DFT results

Formula, Symmetry, Method, Remark, Formation energy [eV per atom]
CoGeF4, #31, DFT-LDA, doubtful: it includes the strain energy of another functional's geometry, -1.92